DFT results

r2SCAN predicts that Mg11As4Se5 (I-4m2, No. 119) has an energy above the convex hull of competing phases of 33 meV/atom. r2SCAN predicts that Al2Ba2GeO3 (R32, No. 155) has a bulk modulus B of 65 GPa. As measured, CuLaOSe (P4/nmm) has a band gap of 2.8 eV (direct). HSE06 predicts that CuLaOSe (P4/nmm, No. 129) has a computed smallest valence-to-conduction band separation at the same k-point of 2.70 eV and a crystal density of 6.77 g/cm3. r2SCAN+rVV10 predicts that Ga4La3Ba (P21/m, No. 11) has a formation energy from the elements of -0.6 eV/atom. r2SCAN gives Ga3Fe20B6 (Fm-3m, No. 225) a largest atomic magnetic moment of 2.66 μB, a magnetization of 1.86 T, an absolute value of the spin polarization at EF of 23 % and an energetic preference for ferromagnetism over the lowest-lying alternative ordering of 154 meV per magnetic atom. r2SCAN gives Pa2Ba2O7 (Fd-3m, No. 227) a formation energy from the elements of -3.6 eV/atom. r2SCAN+U gives V9TiO25 (P-1, No. 2) (remark: the magnetic order is undecided) a largest atomic magnetic moment of 0.73 μB, a magnetization of 0.03 T and an energetic preference for ferromagnetism over the lowest-lying alternative ordering of 0.0 meV per magnetic atom. r2SCAN+rVV10 predicts that V_{Cl}[0] in Zr2Hf4BeCl12 (P-1, No. 2) (under chlorine-rich conditions) has an energy of formation of 4.7 eV. r2SCAN+rVV10 predicts that ordered Ba0.2Sr0.8O (I4/m, No. 87) has a formation energy from the elements of -3.0 eV/atom. r2SCAN predicts that YTi31C32 (Pm-3m) has a modulus of rigidity of 184 GPa and a Young's modulus of 445 GPa. r2SCAN gives Tl2Pd13 (Fmmm, No. 69) a crystal density of 12.50 g/cm3, an energy above the convex hull of competing phases of 55 meV/atom, an E_coh per atom of 3.91 eV/atom and an electronic density of states at the Fermi level N(EF) of 1.12 per eV per atom. r2SCAN gives GeO2 (101) (I41/amd, No. 141) an ionisation energy of 8.3 eV. G0W0 with spin-orbit coupling predicts that Cs2AsTe3 (P21/c, No. 14) has a computed Eg of 1.7 eV. G0W0@r2SCAN (with r2SCAN's spin-orbit coupling added) predicts that GaBeAsTe (R3m, No. 160) has a computed min. direct gap (G0W0, incl. SOC) of 1.80 eV and a computed minimum direct gap minus fundamental gap from G0W0 with spin-orbit coupling of 0.00 eV. r2SCAN gives W2ScN4 (100) (Pnnm, No. 58) a surface energy per unit area of 1.8 J/m2. r2SCAN gives ordered W0.8Mo0.2 (001) (I4/mmm, No. 139) a surface energy per unit area of 3.6 J/m2. r2SCAN+rVV10 gives Nb2InS4 (R-3m, No. 166) a net magnetic moment μ of 0.0 Bohr magnetons per atom. r2SCAN+rVV10 predicts that BiSb (R-3c, No. 167) has a sliding energy barrier of 1.89 meV/Å^2 and a sliding energy barrier (higher value if there are two interlayer gaps) of 13.03 meV/Å^2. r2SCAN predicts that La2AgAlB9 (I4/mmm) has a computed Eg of 0.0 eV. r2SCAN predicts that TcMo3V4 (201) (Pmmm, No. 47) has a surface energy per unit area of 2.9 J/m2. r2SCAN predicts that CaBa3NaSiS4 (I-4, No. 82) has a modulus of rigidity of 23 GPa and a Young's modulus of 57 GPa. r2SCAN gives Ga3Ir4Ti (Im-3m, No. 229) a formation energy from the elements of -0.6 eV/atom. r2SCAN+U predicts that NiCaSi2O6 clinopyroxene has a crystal density of 3.81 g/cm3 and an energy above the convex hull of competing phases of -15 meV/atom. r2SCAN gives PrPbO (P4/nmm, No. 129) an A({001})/A_total from the Wulff construction of 1 %. rev-vdW-DF2 gives CuLi2Cs3SeS2 (P21/m, No. 11) a computed Eg of 2.1 eV. r2SCAN+U gives Mg11Mo12O48 (P-1) a largest atomic magnetic moment of 0.61 μB, a magnetization of 0.00 T and an energetic preference for ferromagnetism over the lowest-lying alternative ordering of -1 meV per magnetic atom. r2SCAN+D4 predicts that GeSb4Se4 (P-3m1, No. 164) has a volume of 28 Å³/atom. r2SCAN predicts that Pt2NiHf3 (111) (Cmcm, No. 63) (nonmagnetic calculation) has a surface energy per unit area of 1.8 J/m2. HSEsol predicts that VMgO2 (R-3m, No. 166) has a formation energy from the elements of -2.7 eV/atom. r2SCAN+rVV10 predicts that Bi5GdGe6Te15 (P31m, No. 157) has a formation energy from the elements of -0.3 eV/atom. r2SCAN predicts that CdSb2O4 (P42/mbc, No. 135) has a net magnetic moment μ of 0.0 Bohr magnetons per atom. r2SCAN+rVV10 gives ordered In1.5Ga1.5AsSe3 (P2, No. 3) a formation energy from the elements of -0.6 eV/atom.